bare Ru(0001), surface Ru atom (bonded to 9 Ru, and to N of the adsorbate; 0.1 Å above the adsorbate-free surface's top heavy atom) beside intact adsorbed SiMe3(NEt2), coverage 0.99 per nm²; PBEsol ΔSCF on r2SCAN+rVV10 geometries (remark: its lab check passed, but had no case like this); core-level Ru 3d5/2 binding energy (from the Fermi level, calibrated to one measured line) 279.75 eV; core-level Ru 3d5/2 binding-energy shift (relative to the substrate's own line) -0.24 eV